DFT results

V_O near the a-ZrO2/a-Al2O3 interface, 0.6 Å into the amorphous ZrO2 from interface 1, at a site bonded to 3 Zr
functional: r²SCAN
remark: one site in one model; shallow levels aren't counted; a lower structure may be missing
lowest-formation-energy charge state with the Fermi level at the valence band edge of amorphous ZrO2: 2 e
equilibrium defect charge in the n-type limit, E_F = E_C of amorphous ZrO2: 0.00 e

O_i near the a-ZrO2/a-SiO2 interface, 0.8 Å into the amorphous ZrO2 from interface 1, bonded to 2 O at charge +2, bonded to 3 Zr at charge -2
functional: HISS
remark: one site in one model; shallow levels aren't counted; the defect moves or rebonds away from this site; its depth differs with its charge
lowest-formation-energy charge state with the Fermi level at the valence band edge of amorphous ZrO2: 2 e
equilibrium defect charge in the n-type limit, E_F = E_C of amorphous ZrO2: -2 e